{"compound": "TaNbWSi6", "space_group": "Fmm2", "system": "neutral antisite W on the Si sublattice (next to 1 Nb, 5 Si, 3 Ta and 1 W), 27-atom supercell, referenced to the pure elements", "method": "HSE06", "remark": "doubtful: it includes the strain energy of another functional's geometry", "formation energy [eV]": 2.96}
{"compound": "NbMo2", "space_group": "I4/mmm", "system": "(001) surface, 4.8 Å film", "method": "optPBE-vdW", "specific surface energy [J m-2]": 3.57}